Calculated properties

We ran the study of a defect (r2SCAN, against HSE06's band edges) on nitrogen at the oxygen position (N_O) in Al4SrO7 (C2/c, No. 15) and found that its formation energy of the defect with the Fermi level at mid-gap, under growth conditions that favour it is 2.06 eV.
When a calcium vacancy (V_Ca) in Ca2Ge7O16 (P-4b2, No. 117) is calculated with the study of a defect (r2SCAN, against HSE06's band edges, with one trapped carrier's self-interaction removed), the formation energy of the defect with the Fermi level at mid-gap, under growth conditions that favour it is 3.40 eV.
When zinc at an interstitial site (Zn_i) in AlCd2AgTe4 (I-42m, No. 121) is calculated with the study of a defect (r2SCAN+rVV10, against HSE06's band edges), the formation energy of the defect with the Fermi level at mid-gap, under growth conditions that favour it is 2.29 eV and the midgap interstitial formation energy E_form relative to the elemental phase is 1.56 eV.
When nitrogen at an interstitial site (N_i) in ordered CuInTe0.5S1.5 (C2, No. 5) is calculated with the study of a defect (r2SCAN, against HSE06's band edges), the formation energy of the defect with the Fermi level at mid-gap, under growth conditions that favour it is 3.38 eV and the midgap interstitial formation energy E_form relative to the elemental phase is 2.35 eV.
When indium at the arsenic position (In_As) in realgar (As4S4) is calculated with the study of a defect (r2SCAN+rVV10, against HSE06's band edges), the formation energy of the defect with the Fermi level at mid-gap, under growth conditions that favour it is 1.32 eV.
We ran the study of a defect (r2SCAN+rVV10, against HSE06's band edges) on interstitial As in Bi4SiSe7 (P-3m1) and found that its formation energy of the defect with the Fermi level at mid-gap, under growth conditions that favour it is 0.16 eV and its midgap interstitial formation energy E_form relative to the elemental phase is 0.07 eV.
We ran the study of a defect (r2SCAN, against HSE06's band edges) on sulfur at an interstitial site (S_i) in MgCa2O3 (P-3m1, No. 164) and found that its formation energy of the defect with the Fermi level at mid-gap, under growth conditions that favour it is 4.85 eV and its midgap interstitial formation energy E_form relative to the elemental phase is 4.01 eV.
We ran the study of a defect (r2SCAN, against HSE06's band edges, with one trapped carrier's self-interaction removed) on aluminum at an interstitial site (Al_i) in Ga5Lu3O12 (Ia-3d, No. 230) and found that its formation energy of the defect with the Fermi level at mid-gap, under growth conditions that favour it is 2.09 eV and its midgap interstitial formation energy E_form relative to the elemental phase is -1.03 eV.
We ran the study of a defect (r2SCAN, against HSE06's band edges) on Br on Se's site in Th2Se5 (Pbcn) and found that its formation energy of the defect with the Fermi level at mid-gap, under growth conditions that favour it is 0.90 eV.
When iron at the magnesium position (Fe_Mg) in NiAs-type MgTe (P63/mmc, No. 194) is calculated with the study of a defect (r2SCAN+rVV10, against HSE06's band edges), the formation energy of the defect with the Fermi level at mid-gap, under growth conditions that favour it is 0.67 eV.
When potassium at the strontium position (K_Sr) in SrO3 (Aea2, No. 41) is calculated with the study of a defect (r2SCAN, against HSE06's band edges, with one trapped carrier's self-interaction removed), the formation energy of the defect with the Fermi level at mid-gap, under growth conditions that favour it is -0.51 eV.
When an antimony vacancy (V_Sb) in SbSiTe3 (R-3, No. 148) is calculated with the study of a defect (r2SCAN+rVV10, against HSE06's band edges), the formation energy of the defect with the Fermi level at mid-gap, under growth conditions that favour it is -0.23 eV.
When aluminum at the silicon position (Al_Si) in In2CdSiAs4 (I-42m, No. 121) is calculated with the study of a defect (r2SCAN+rVV10, against HSE06's band edges), the formation energy of the defect with the Fermi level at mid-gap, under growth conditions that favour it is 0.30 eV.
When zinc at the copper position (Zn_Cu) in In2HgCu2S5 (Cm, No. 8) is calculated with the study of a defect (r2SCAN, against HSE06's band edges), the formation energy of the defect with the Fermi level at mid-gap, under growth conditions that favour it is 0.09 eV.
When arsenic at the selenium position (As_Se) in ZnCu2SiTe2Se2 (C2, No. 5) is calculated with the study of a defect (r2SCAN, against HSE06's band edges), the formation energy of the defect with the Fermi level at mid-gap, under growth conditions that favour it is 0.42 eV.
When Na on Mg's site in rock-salt MgS (Fm-3m) is calculated with the study of a defect (r2SCAN, against HSE06's band edges, with one trapped carrier's self-interaction removed), the formation energy of the defect with the Fermi level at mid-gap, under growth conditions that favour it is -0.44 eV.